DFT results

r2SCAN+rVV10 + harmonic transition-state theory on rescaled r2SCAN geometries and vibrations run on Ta (space group P42/mnm), He migration by the interstitial mechanism, in the fastest direction, nearly isotropic (remark: not checked against measurements) finished: log₁₀[D(100 °C)/(m² s⁻¹)] = -12.8, log₁₀[D(400 °C)/(m² s⁻¹)] = -9.9, log₁₀[D(800 °C)/(m² s⁻¹)] = -8.6, effective activation energy of diffusivity, −kB d(ln D)/d(1/T), at 400 °C = 0.49 eV, log10 of the diffusion pre-exponential factor D0 (m²/s) at 400 °C = -6.2
r2SCAN+rVV10 + harmonic transition-state theory on rescaled r2SCAN geometries and vibrations run on CoSi (cobalt silicide) (space group P213), interstitial B diffusion (remark: not checked against measurements; most of the impurity would be trapped at vacancies, so a measured diffusivity would be lower) finished: log₁₀[D(100 °C)/(m² s⁻¹)] = -28.2, log₁₀[D(400 °C)/(m² s⁻¹)] = -18.2, log₁₀[D(800 °C)/(m² s⁻¹)] = -13.5, effective activation energy of diffusivity, −kB d(ln D)/d(1/T), at 400 °C = 1.66 eV, log10 of the diffusion pre-exponential factor D0 (m²/s) at 400 °C = -5.7
PBEsol + harmonic transition-state theory on rescaled r2SCAN geometries and vibrations run on intermetallic TiAl (space group P4/mmm), interstitial Br diffusion, along the slowest direction, in the (001) plane (remark: not checked against measurements; run without spin, though r2SCAN would give the crystal moments; most of the impurity would be trapped at vacancies, so a measured diffusivity would be lower) finished: log₁₀[D(100 °C)/(m² s⁻¹)] = -29.7, log₁₀[D(400 °C)/(m² s⁻¹)] = -19.1, log₁₀[D(800 °C)/(m² s⁻¹)] = -14.1, effective activation energy of diffusivity, −kB d(ln D)/d(1/T), at 400 °C = 1.76 eV, log10 of the diffusion pre-exponential factor D0 (m²/s) at 400 °C = -5.9
PBEsol + harmonic transition-state theory on rescaled RPBE geometries and vibrations run on Ni (space group Fm-3m), interstitial P diffusion, ferromagnetically ordered (remark: not checked against measurements; most of the impurity would be trapped at vacancies, so a measured diffusivity would be lower) finished: log₁₀[D(100 °C)/(m² s⁻¹)] = -20.0, log₁₀[D(400 °C)/(m² s⁻¹)] = -13.6, log₁₀[D(800 °C)/(m² s⁻¹)] = -10.6, effective activation energy of diffusivity, −kB d(ln D)/d(1/T), at 400 °C = 1.07 eV, log10 of the diffusion pre-exponential factor D0 (m²/s) at 400 °C = -5.5
RPBE + harmonic transition-state theory on rescaled r2SCAN geometries and vibrations run on ZrSi2 (zirconium silicide) (space group Cmcm), interstitial C diffusion, transport along [010], the axis of lowest mobility (remark: not checked against measurements; the barrier within one plane is at rougher settings; the barrier for three-dimensional diffusion is at rougher settings; one hop wasn't confirmed by a DFT saddle, so a barrier may be higher; most of the impurity would be trapped at vacancies, so a measured diffusivity would be lower) finished: log₁₀[D(100 °C)/(m² s⁻¹)] = -25.6, log₁₀[D(400 °C)/(m² s⁻¹)] = -16.8, log₁₀[D(800 °C)/(m² s⁻¹)] = -12.7, effective activation energy of diffusivity, −kB d(ln D)/d(1/T), at 400 °C = 1.47 eV, log10 of the diffusion pre-exponential factor D0 (m²/s) at 400 °C = -5.7
RPBE + harmonic transition-state theory on rescaled r2SCAN geometries and vibrations run on Ni3Si (nickel silicide) (space group Pm-3m), interstitial He diffusion (remark: not checked against measurements; most of the impurity would be trapped at vacancies, so a measured diffusivity would be lower) finished: log₁₀[D(100 °C)/(m² s⁻¹)] = -9.6, log₁₀[D(400 °C)/(m² s⁻¹)] = -8.0, log₁₀[D(800 °C)/(m² s⁻¹)] = -7.3, effective activation energy of diffusivity, −kB d(ln D)/d(1/T), at 400 °C = 0.26 eV, log10 of the diffusion pre-exponential factor D0 (m²/s) at 400 °C = -6.1
r2SCAN+rVV10 + harmonic transition-state theory on rescaled r2SCAN geometries and vibrations run on WSi2 (tungsten silicide) (space group I4/mmm), interstitial C diffusion, transport along [001], the axis of lowest mobility (remark: not checked against measurements; most of the impurity would be trapped at vacancies, so a measured diffusivity would be lower) finished: log₁₀[D(100 °C)/(m² s⁻¹)] = -18.3, log₁₀[D(400 °C)/(m² s⁻¹)] = -13.0, log₁₀[D(800 °C)/(m² s⁻¹)] = -10.6, effective activation energy of diffusivity, −kB d(ln D)/d(1/T), at 400 °C = 0.88 eV, log10 of the diffusion pre-exponential factor D0 (m²/s) at 400 °C = -6.4
PBEsol + harmonic transition-state theory on rescaled r2SCAN geometries and vibrations run on TiAlN2 (titanium aluminum nitride) (space group I41/amd), interstitial Br diffusion, Br replacing N at rest, the N atom expelled, D along [001] (slowest direction) (remark: not checked against measurements; the small cell strains the interstitial, raising its energy; the small cell strains the saddle, raising its energy; one saddle of the network is mostly a move of host atoms, with an assumed prefactor; a lower path may have been missed; most of the impurity would be trapped at vacancies, so a measured diffusivity would be lower) finished: log₁₀[D(100 °C)/(m² s⁻¹)] = -67.6, log₁₀[D(400 °C)/(m² s⁻¹)] = -40.4, log₁₀[D(800 °C)/(m² s⁻¹)] = -27.8, effective activation energy of diffusivity, −kB d(ln D)/d(1/T), at 400 °C = 4.51 eV, log10 of the diffusion pre-exponential factor D0 (m²/s) at 400 °C = -6.7
r2SCAN + harmonic transition-state theory run on one nitrogen atom introduced into the amorphous TaC structure, average over structural realizations, tunnelling omitted (remark: not checked against measurements; the glass itself settled at a site, which makes this unsure; a cell of the glass isn't fully settled; the settled glass's own saddles weren't calculated, which makes the barrier unsure; a most stable site has a host atom moved to another place, and a lower one may have been missed; the chain of hops may not join up in DFT; a site's energy may be too low, if the glass itself settled; an unconverged hop may be higher; for H in metallic glasses such barriers are mostly above the measured ones; a learned potential made the glass; may be off by several orders of magnitude) finished: common logarithm of the diffusion coefficient D (m² s⁻¹) at 25 °C = -71.6, common logarithm of the diffusion coefficient D (m² s⁻¹) at 100 °C = -58.6, common logarithm of the diffusion coefficient D (m² s⁻¹) at 400 °C = -35.5
r2SCAN+rVV10 + harmonic transition-state theory on rescaled r2SCAN geometries and vibrations run on V2N (space group P-31m), B migration by the interstitial mechanism, in the fastest direction, within the (001) plane (remark: not checked against measurements; the lowest interstitial has a host atom off its site, which may take a high barrier to reach; in the undisturbed crystal it would dissolve less, bind to vacancies more strongly and perhaps move faster; one saddle of the network is mostly a move of host atoms, with an assumed prefactor) finished: log₁₀[D(100 °C)/(m² s⁻¹)] = -38.6, log₁₀[D(400 °C)/(m² s⁻¹)] = -24.2, log₁₀[D(800 °C)/(m² s⁻¹)] = -17.6, effective activation energy of diffusivity, −kB d(ln D)/d(1/T), at 400 °C = 2.39 eV, log10 of the diffusion pre-exponential factor D0 (m²/s) at 400 °C = -6.3
RPBE + harmonic transition-state theory on rescaled r2SCAN geometries and vibrations run on intermetallic Ni3Al (space group Pm-3m), interstitial Cl diffusion (remark: not checked against measurements; run without spin, though r2SCAN would give the crystal moments; the small cell strains the interstitial, raising its energy; the small cell strains the saddle, raising its energy; most of the impurity would be trapped at vacancies, so a measured diffusivity would be lower) finished: log₁₀[D(100 °C)/(m² s⁻¹)] = -19.5, log₁₀[D(400 °C)/(m² s⁻¹)] = -13.7, log₁₀[D(800 °C)/(m² s⁻¹)] = -10.9, log10 of the diffusion pre-exponential factor D0 (m²/s) at 400 °C = -6.4